wurtzite lithium fluoride (No. 186)
functional: DFT-r2SCAN
shear modulus of elasticity: 22 GPa
elastic modulus: 58 GPa
measured: LiF (cubic, Fm-3m): Young's modulus 116 GPa (293 K, polycrystal average from single-crystal data); LiF (rock salt, Fm-3m): shear modulus 48.98 GPa (298 K, adiabatic, Hill average from single-crystal constants, ultrasonic pulse)

LuMgHf2N4 (I-4m2)
functional: DFT-r2SCAN
shear modulus of elasticity: 173 GPa
elastic modulus: 414 GPa

GaRuO4 (No. 65)
functional: DFT-r2SCAN
shear modulus of elasticity: 89 GPa
elastic modulus: 232 GPa

nickel tantalate (NiTa2O6) (No. 60)
functional: r2SCAN+U
shear modulus of elasticity: 84 GPa
elastic modulus: 216 GPa

A15 Mo3Ge (No. 223)
functional: DFT-r2SCAN
shear modulus of elasticity: 127 GPa
elastic modulus: 327 GPa

Mn3FeNi6 (Cm)
functional: DFT-r2SCAN
shear modulus of elasticity: 89.4 GPa
elastic modulus: 228 GPa

Te4S (No. 5)
functional: r2SCAN+rVV10
shear modulus of elasticity: 12 GPa
elastic modulus: 30 GPa

yttrium fluoride (YF3) (No. 165)
functional: DFT-r2SCAN
shear modulus of elasticity: 59 GPa
elastic modulus: 154 GPa

Mn3Al2Si4 (No. 63)
functional: DFT-r2SCAN
shear modulus of elasticity: 117 GPa
elastic modulus: 271 GPa

K4Pr2Se2S5 (No. 3)
functional: DFT-r2SCAN
shear modulus of elasticity: 18 GPa
elastic modulus: 45 GPa

La2NiCu3Si4 (No. 115)
functional: DFT-r2SCAN
shear modulus of elasticity: 72 GPa
elastic modulus: 180 GPa

ordered Zn6Ga0.5Al1.5Sb4Te5 (No. 18)
functional: r2SCAN+rVV10
shear modulus of elasticity: 25 GPa
elastic modulus: 65 GPa

ordered NaIn0.5Al0.5Sn2 (No. 9)
functional: r2SCAN+rVV10
shear modulus of elasticity: 21 GPa
elastic modulus: 54 GPa

γ-NaAsSe2
functional: r2SCAN+rVV10
shear modulus of elasticity: 10 GPa
elastic modulus: 26 GPa

Ag3Sc7O12 (No. 162)
functional: r2SCAN+rVV10
shear modulus of elasticity: 43 GPa
elastic modulus: 116 GPa

HfTaCN (No. 123)
functional: DFT-r2SCAN
shear modulus of elasticity: 197 GPa
elastic modulus: 486 GPa

Hg(IO3)2 (P3)
functional: r2SCAN+rVV10
shear modulus of elasticity: 18 GPa
elastic modulus: 46 GPa

Cu3AgBe2 (No. 44)
functional: DFT-r2SCAN
shear modulus of elasticity: 59 GPa
elastic modulus: 155 GPa

hafnium oxysulfide (HfOS) (No. 166)
functional: r2SCAN+rVV10
shear modulus of elasticity: 34 GPa
elastic modulus: 85 GPa

Li5Ir4F (P63/mmc)
functional: r2SCAN+rVV10
shear modulus of elasticity: 69 GPa
elastic modulus: 179 GPa

Cs3AsS3 (No. 198)
functional: r2SCAN+rVV10
shear modulus of elasticity: 5 GPa
elastic modulus: 13 GPa

sodium cuprate(III) (NaCuO2) (No. 63)
functional: r2SCAN+U
shear modulus of elasticity: 33 GPa
elastic modulus: 85 GPa

Cr2Ti2O7 (No. 2)
functional: r2SCAN+U
shear modulus of elasticity: 106 GPa
elastic modulus: 269 GPa

Zn2Ga2O5 (Cm)
functional: DFT-r2SCAN
shear modulus of elasticity: 28 GPa
elastic modulus: 74 GPa

Lu2AsTe (No. 166)
functional: r2SCAN+rVV10
shear modulus of elasticity: 52 GPa
elastic modulus: 128 GPa

tantalum carbide (TaC) (No. 194)
functional: DFT-PBEsol
shear modulus of elasticity: 224 GPa
elastic modulus: 550 GPa
measured: TaC (B1, Fm-3m): shear modulus 220 GPa (300 K); TaC (Fm-3m): Young's modulus 560 GPa

BaPbMnReO6 (No. 44)
functional: DFT-r2SCAN
shear modulus of elasticity: 43 GPa
elastic modulus: 111 GPa

Fe2PtO5 (C2/c)
functional: r2SCAN+U
shear modulus of elasticity: 79 GPa
elastic modulus: 210 GPa

Zr2RhIrGeTe (No. 25)
functional: DFT-r2SCAN
shear modulus of elasticity: 68 GPa
elastic modulus: 177 GPa

InTa2AsSe2 (No. 187)
functional: r2SCAN+rVV10
shear modulus of elasticity: 30 GPa
elastic modulus: 78 GPa

MgSnTe2 (P63mc)
functional: r2SCAN+rVV10
shear modulus of elasticity: 24 GPa
elastic modulus: 61 GPa

nine-layer rhombohedral barium ruthenate
functional: DFT-r2SCAN
shear modulus of elasticity: 45 GPa
elastic modulus: 120 GPa